Within HSE06 on r²SCAN+rVV10 geometries, a free-standing (010) slab of monoclinic (P21/c) ZrO₂ with 6 cation layers (biaxial strain ε = -3%, bare surfaces) (remark: this method missed its lab check; the k-mesh can miss a band edge) is found to have an IP (bulk VBM, average of both sides) of 9.05 eV.
a free-standing (010) slab of monoclinic (P21/c) HfO₂ with 6 cation layers (HCl adsorbed on both faces, 2 per 26 Å² on each) was studied in one-shot HSE06 on r²SCAN+rVV10 orbitals and geometries (remark: this method missed its lab check; sensitive to the arrangement of H; the k-mesh can miss a band edge), where its IP (bulk VBM, average of both sides) equals 9.18 eV.
Within one-shot HSE06 on r²SCAN+rVV10 orbitals and geometries, a free-standing (-101) slab of monoclinic (P21/c) Hf₀.₅Zr₀.₅O₂ with 5 cation layers (layered order with Hf and Zr each on every other plane, no surface passivation) (remark: this method missed its lab check; the k-mesh can miss a band edge) is found to have an ionisation potential from the bulk valence band maximum at the higher-vacuum-level face of 7.84 eV and a bulk-referenced ionization potential on the side with the lower vacuum level of 7.79 eV.
Within r²SCAN+rVV10, a free-standing slab model of the anatase (I41/amd) TiO₂ (001) surface containing 6 cation layers (2×2 surface unit cell, area 57 Å², HF adsorbed on both sides, 6 on each) (remark: the same calculation in HSE06 missed its lab check; some molecules are loosely bound and turn easily; sensitive to the arrangement of H; the k-mesh can miss a band edge) is found to have an IP (bulk VBM, average of both sides) of 7.87 eV.